DFT results

The band of the rock of CH3 bonded to Si (mixed with the motion of the slab's own bonds; antisymmetric Si-C stretch of CH3 bonded to Si; the 3rd highest in wavenumber of 3 such; one mode per cell) at the reacting site after the step O-H* + O-SiMe2(NMe2)* → (O)2SiMe2* + HNMe2 (earlier: SiMe2(NMe2)2 binds at O-H and loses NMe2 as HNMe2) on amorphous SiO$_{2}$ surface model (OH coverage = 4.1 nm⁻²) (in-plane cell area of 1.5 nm²) was studied in r2SCAN+rVV10 (remark: such values missed their lab check in r2SCAN+rVV10; one small patch, and a learned potential made the glass; the product may have lower forms; less sure, as it couples to atoms that were held), where its band position (harmonic approximation) equals 691 cm⁻¹ and its harmonic frequency ω of the deuterated analog (D for H) equals 553 cm⁻¹. The band of the Ge-H stretch of GeH bonded to three Si (one mode per cell) at the reacting site after the step SiH3CH3(g) → SiH2CH3* + H* (at neighbouring atoms of two dimers in one row (bare Ge and bare Ge)) on pristine Si(001)(2×1) (in-plane cell area of 2.4 nm²) was studied in rev-vdW-DF2 (remark: the product may have lower forms), where its band position (harmonic approximation) equals 1955 cm⁻¹.